Simulation summary

At the r2SCAN+U level, B2Ni3O6 kotoite shows a r.m.s. amplitude of vibration of oxygen parallel to the a axis at 298 K of 0.065 Å, an rms vibrational amplitude of O in the b direction at 298 K of 0.077 Å and a square root of the c-axis mean-square displacement (MSD) of O at 298 K of 0.068 Å.
At the r2SCAN meta-GGA level, F6KPuSr in P-31c, #163 shows a local magnetic moment on Pu of 4.39 Bohr magnetons.
According to r2SCAN and r2SCAN+rVV10, BaS2Zn in Pnma, #62 has an ion-clamped dielectric constant of 5.29, a real part of the refractive index of 2.30, a linear birefringence of 0.058, a reflectivity below the band gap of 0.155, an electronic polarizability volume of 13.7 Å³ per formula unit and a highest polar longitudinal optical phonon frequency of 388 cm^-1.
At the r2SCAN meta-GGA level, NdGaO3 in Pnma shows an avg. on-site spring constant k of Nd of 215 N/m, an avg. on-site spring constant k of Ga of 275 N/m and an avg. on-site spring constant k of O of 185 N/m.